[DFT-HSE06] rhombohedral diindium sulfide [No. 166], neutral point defect In(i), 24-site supercell, μ_In at the In-rich limit (remark: doubtful: it includes the strain energy of another functional's geometry): defect formation energy = 1.1 eV
[PET-MAD-S 1.6 (machine-learned potential)] trigonal VTaC2 [No. 143], neutral point defect C(i), 36 atoms per supercell, pure elements as reference: defect formation energy = 0.4 eV
[GAM] trigonal W5AlN6 [No. 156], neutral point defect Vac(W) (site 1 of 5), 48 atoms per supercell, pure elements as reference (remark: doubtful: it includes the strain energy of another functional's geometry): defect formation energy = 0.1 eV
[DFT (LDA)] monoclinic TiMo3S7Se [No. 6], neutral point defect Vac(S) (site 4 of 7), 24 atoms per supercell, pure elements as reference (remark: doubtful: it includes the strain energy of another functional's geometry): defect formation energy = 2.1 eV